compound  method  remark  result
cubic CdTe(110)/cubic BAs(110) junction  r2SCAN+rVV10  -  work of separation 0.727 J/m2; shortest interfacial contact distance 2.38 Å; interfacial dipole shift -0.739 eV
a-BTaO₄/GaN gate stack  r²SCAN  a learned potential made the glass  dielectric film density 4.90 g/cm³; insulator ε_∞ 3.14
Fm-3m SrS(100) on R-3m SrNiF6(11-20)  r2SCAN+rVV10 with HSE06 band edges  -  valence band lineup (SrS measured from SrNiF₆) 2.78 eV; conduction band lineup (SrS measured from SrNiF₆) 2.37 eV
Fm-3m SrF2(111) on I41/a SrMoO4(101)  r2SCAN+rVV10 with HSE06 band edges  -  valence band lineup (SrF₂ measured from SrMoO₄) -2.55 eV; conduction band lineup (SrF₂ measured from SrMoO₄) 1.34 eV
hexagonal BeO(101̄0)/rhombohedral Sr₂NBr(101̄4) junction  r2SCAN+rVV10  -  work of separation 1.33 J/m2; shortest interfacial contact distance 1.78 Å; interfacial dipole shift 1.51 eV
tetragonal WO₃(001)/cubic HgF₂(100) junction  r2SCAN+rVV10  -  work of separation 1.66 J/m2; shortest interfacial contact distance 1.93 Å; interfacial dipole shift -0.715 eV
Co(0001)/SiO₂(001) (α-cristobalite type) interface  r2SCAN+rVV10  -  interfacial separation 1.55 Å
InGaN (In content 12.5%)/AlGaN (Al content 50%) heterojunction grown on GaN(0001)  HSE06+SOC  this method failed a lab check: barrier for holes  valence band lineup (In₀.₁₂₅Ga₀.₈₇₅N measured from Al₀.₅Ga₀.₅N) 0.468 eV
hexagonal CuI(101̄0)/hexagonal MoTe₂(0001) junction  r2SCAN+rVV10  -  work of separation 0.178 J/m2; shortest interfacial contact distance 2.58 Å; interfacial dipole shift 0.294 eV
amorphous SiO₂/HfO₂ with a mixed-oxide dipole layer (50% Li, 50% Y)  r²SCAN  a learned potential made the glass  ΔV_T -0.750 V; increase in total thickness (Δd) 1.73 Å; energy difference ΔE per cation relative to the parent oxide crystal -0.354 eV
P4mm BaTiO3(110) on P21/c Ca3WO6(010), fit 2  r2SCAN+rVV10  -  work of separation 2.46 J/m2; shortest interfacial contact distance 1.86 Å; interfacial dipole shift 0.0346 eV
cubic V(110)/hexagonal AlN(112̄0) junction, lattice match 2  r2SCAN+rVV10  -  shortest interfacial contact distance 1.98 Å; interfacial dipole shift 1.64 eV